## KFePtO4 [P-1]
Boltzmann equation in r2SCAN+U results
share of the lattice thermal conductivity that is tunnelling between modes at 300 K by the Boltzmann equation in r2SCAN+U: 3.72 %
mean width of the phonons, as a share of their frequency, in r2SCAN+U at 300 K: 1.5 %

## CuGeO3 [R-3]
Boltzmann equation in r2SCAN+U results
share of the lattice thermal conductivity that is tunnelling between modes at 300 K by the Boltzmann equation in r2SCAN+U: 13.49 %
mean width of the phonons, as a share of their frequency, in r2SCAN+U at 300 K: 1.7 %

## copper(III) oxide (Cu₂O₃) [No. 167]
Boltzmann equation in r2SCAN+U results
share of the lattice thermal conductivity that is tunnelling between modes at 300 K by the Boltzmann equation in r2SCAN+U: 0.78 %
mean width of the phonons, as a share of their frequency, in r2SCAN+U at 300 K: 0.8 %

## O₄WZr [No. 141]
Boltzmann equation in r2SCAN+U results
share of the lattice thermal conductivity that is tunnelling between modes at 300 K by the Boltzmann equation in r2SCAN+U: 7.70 %
mean width of the phonons, as a share of their frequency, at 300 K by the Boltzmann equation in r2SCAN+U: 2.43 %

## CuFNbO₃ [No. 2]
Boltzmann equation in r2SCAN+U results
share of the lattice thermal conductivity that is tunnelling between modes at 300 K by the Boltzmann equation in r2SCAN+U: 6.48 %
mean width of the phonons, as a share of their frequency, at 300 K by the Boltzmann equation in r2SCAN+U: 2.16 %

## Cu₂O₇Sr₄ [No. 14]
Boltzmann equation in r2SCAN+U results
share of the lattice thermal conductivity that is tunnelling between modes at 300 K by the Boltzmann equation in r2SCAN+U: 10.40 %
ratio of the best direction's lattice thermal conductivity to the worst's at 300 K by the Boltzmann equation in r2SCAN+U: 1.34
lattice thermal conductivity in its worst direction at 300 K by the Boltzmann equation in r2SCAN+U: 3.31 W/(m K)
mean width of the phonons, as a share of their frequency, at 300 K by the Boltzmann equation in r2SCAN+U: 2.88 %
mean lattice thermal conductivity at 300 K by the Boltzmann equation in r2SCAN+U: 3.77 W/(m K)

## MgNiO₂ [No. 141]
Boltzmann equation in r2SCAN+U results
share of the lattice thermal conductivity that is tunnelling between modes at 300 K by the Boltzmann equation in r2SCAN+U: 1.28 %
mean width of the phonons, as a share of their frequency, at 300 K by the Boltzmann equation in r2SCAN+U: 1.02 %

## Ag3Cu8AuO6 [C2/m]
Boltzmann equation in r2SCAN+U results
share of the lattice thermal conductivity that is tunnelling between modes at 300 K by the Boltzmann equation in r2SCAN+U: 27.07 %
ratio of the best direction's lattice thermal conductivity to the worst's at 300 K by the Boltzmann equation in r2SCAN+U: 1.45
lattice thermal conductivity in its worst direction at 300 K by the Boltzmann equation in r2SCAN+U: 0.93 W/(m K)
mean width of the phonons, as a share of their frequency, at 300 K by the Boltzmann equation in r2SCAN+U: 5.60 %
mean lattice thermal conductivity at 300 K by the Boltzmann equation in r2SCAN+U: 1.15 W/(m K)

## Rh2O3(II)-type iron(III) oxide
Boltzmann equation in r2SCAN+U results
share of the lattice thermal conductivity that is tunnelling between modes at 300 K by the Boltzmann equation in r2SCAN+U: 8.44 %
mean width of the phonons, as a share of their frequency, in r2SCAN+U at 300 K: 2.3 %

## O₆Pt₂Ti [No. 58]
Boltzmann equation in r2SCAN+U results
share of the lattice thermal conductivity that is tunnelling between modes at 300 K by the Boltzmann equation in r2SCAN+U: 2.23 %
ratio of the best direction's lattice thermal conductivity to the worst's at 300 K by the Boltzmann equation in r2SCAN+U: 3.02
lattice thermal conductivity in its worst direction at 300 K by the Boltzmann equation in r2SCAN+U: 13.60 W/(m K)
mean width of the phonons, as a share of their frequency, at 300 K by the Boltzmann equation in r2SCAN+U: 1.60 %
mean lattice thermal conductivity at 300 K by the Boltzmann equation in r2SCAN+U: 23.88 W/(m K)

## Na₄NiO₆Ru [No. 5]
Boltzmann equation in r2SCAN+U results
share of the lattice thermal conductivity that is tunnelling between modes at 300 K by the Boltzmann equation in r2SCAN+U: 11.95 %
mean width of the phonons, as a share of their frequency, at 300 K by the Boltzmann equation in r2SCAN+U: 2.74 %

## LiCo4GaO8 [P63mc]
Boltzmann equation in r2SCAN+U results
share of the lattice thermal conductivity that is tunnelling between modes at 300 K by the Boltzmann equation in r2SCAN+U: 0.74 %
ratio of the best direction's lattice thermal conductivity to the worst's at 300 K by the Boltzmann equation in r2SCAN+U: 1.18
lattice thermal conductivity in its worst direction at 300 K by the Boltzmann equation in r2SCAN+U: 40.86 W/(m K)
mean width of the phonons, as a share of their frequency, at 300 K by the Boltzmann equation in r2SCAN+U: 0.43 %
mean lattice thermal conductivity in r2SCAN+U at 300 K: 45.8 W/(m K)

## Ba2SrY2Cu2PtO10 [C2/m]
Boltzmann equation in r2SCAN+U results
share of the lattice thermal conductivity that is tunnelling between modes at 300 K by the Boltzmann equation in r2SCAN+U: 10.29 %
mean width of the phonons, as a share of their frequency, at 300 K by the Boltzmann equation in r2SCAN+U: 2.02 %